[r²SCAN] Sn2Pb2GeSTe4 (#44): harmonic mean of the directional hole effective masses = 0.095 m_0, median optical transition energy E_med = 1.948 eV, energy of mixing ΔE_mix (reference states: Sn2Ge3STe4 and Sn2Pb3STe4, both in space group Cm) = -9.304 meV per atom
[AM05] Ba2AlGa3Se8 (Pm): harmonic mean of the directional hole effective masses = 0.799 m_0
[r²SCAN] KAgF6 (#166): harmonic mean of the directional hole effective masses = 4.055 m_0
[GGA-PBEsol] chalcopyrite BeSiN2 (remark: doubtful): harmonic mean of the directional hole effective masses = 0.677 m_0
[r²SCAN-L] WMoSe2Te2 (Cm), sheet, 1 layer: harmonic mean of the directional hole effective masses = 0.573 m_0
[PBEsol+U] ZnTaVO6 (#8): harmonic mean of the directional hole effective masses = 1.664 m_0
[r²SCAN+D4] MgCdSSe (Cm): harmonic mean of the directional hole effective masses = 0.623 m_0
[GGA-PBEsol] HgZn2Se3 (#9): harmonic mean of the directional hole effective masses = 0.103 m_0, shear modulus (VRH average) = 23.03 GPa, Young's modulus (Voigt–Reuss–Hill average) = 61.26 GPa, polycrystalline Poisson's ratio ν (Hill average) = 0.330, polycrystalline P-wave velocity = 3.743 km s⁻¹
[TASK] Al3PAs2 (#36): harmonic mean of the directional hole effective masses = 0.446 m_0
[r²SCAN] MgCu2SiS2TeSe (Cm) (remark: doubtful): harmonic mean of the directional hole effective masses = 0.539 m_0
[r²SCAN+D3(BJ)-ATM] CdI2 (#166): harmonic mean of the directional hole effective masses = 0.959 m_0
[OFR2] ordered AgGaS0.5Te1.5 (#5): harmonic mean of the directional hole effective masses = 0.192 m_0